First-principles data

When Si–Ge bond scission in aqueous SiH2(GeH3)-GeH3, a molecular model of SiGe, by H2O with the aid of HF (direct reaction in 1 M etchant without forming an adduct, 3 extra explicit solvent waters) is calculated with LC-ωPBE-D3(BJ)/SMD//B3LYP-D4 (remark: this method missed its lab check), the Gibbs energy of the reactant complex relative to the separated reactants (25 °C) is 25.1 kJ/mol, the Gibbs energy of the first transition state relative to the separated reactants (Si-O forms, Si-Ge breaks and H transfer, 25 °C) is 135.1 kJ/mol, the Gibbs energy of the intermediate relative to the separated reactants (with the bond broken and a new group on the center, 25 °C) is 135.8 kJ/mol, the Gibbs energy of the second transition state relative to the separated reactants (4 H transfers, 25 °C) is 129.5 kJ/mol and the Gibbs energy of the product complex relative to the separated reactants (25 °C) is -16.8 kJ/mol.
When the aqueous cleavage of the Si-N bond of Si(SiH3)(NH2)2-NHSiH3 (a cluster model of silicon-rich nitride) by water (helped by H3PO4) (3 further explicit waters, etchant at 1 mol/L, associative path) is calculated with LC-ωPBE-D3(BJ)/SMD//B3LYP-D4 (remark: this method missed its lab check), the Gibbs energy of the reactant complex relative to the separated reactants (25 °C) is -11.4 kJ/mol, the Gibbs energy of the first transition state relative to the separated reactants (Si-O forms, 25 °C) is 21.9 kJ/mol, the Gibbs energy of the first intermediate relative to the separated reactants (adduct, 25 °C) is -7.9 kJ/mol, the Gibbs energy of the second transition state relative to the separated reactants (2 H transfers, 25 °C) is -8.2 kJ/mol, the Gibbs energy of the second intermediate relative to the separated reactants (adduct, 25 °C) is -57.6 kJ/mol and the Gibbs energy of the third transition state relative to the separated reactants (H transfer, 25 °C) is -18.0 kJ/mol.
When H2PO4⁻-mediated Si–O bond scission in the SiO2 model cluster Si(OH)2F-OSiH3 in water (extra explicit waters: 3, etchant: 1 M, mechanism: associative) is calculated with r2SCAN-D4/SMD//B3LYP-D4 (remark: this method missed its lab check), the Gibbs energy of the reactant complex relative to the separated reactants (25 °C) is -3.2 kJ/mol, the Gibbs energy of the first transition state relative to the separated reactants (Si-O forms, 25 °C) is 11.9 kJ/mol, the Gibbs energy of the first intermediate relative to the separated reactants (adduct, 25 °C) is 2.2 kJ/mol, the Gibbs energy of the second intermediate relative to the separated reactants (adduct, 25 °C) is 37.1 kJ/mol, the Gibbs energy of the third transition state relative to the separated reactants (Si-O breaks, 25 °C) is 40.9 kJ/mol and the Gibbs energy of the product complex relative to the separated reactants (25 °C) is 3.3 kJ/mol.
When the aqueous cleavage of the Ge-Sn bond of GeH2(OH)-SnH3 (a cluster model of GeSn) by OH⁻ (3 further explicit waters, etchant at 1 mol/L, direct path with no adduct) is calculated with LC-ωPBE-D3(BJ)/SMD//B3LYP-D4 (remark: this method missed its lab check), the Gibbs energy of the reactant complex relative to the separated reactants (25 °C) is 18.6 kJ/mol, the Gibbs energy of the first transition state relative to the separated reactants (Ge-O forms, Ge-Sn breaks and H transfer, 25 °C) is 86.0 kJ/mol, the Gibbs energy of the intermediate relative to the separated reactants (with the bond broken and a new group on the center, 25 °C) is 42.7 kJ/mol, the Gibbs energy of the second transition state relative to the separated reactants (H transfer, 25 °C) is 82.6 kJ/mol and the Gibbs energy of the product complex relative to the separated reactants (25 °C) is 18.2 kJ/mol.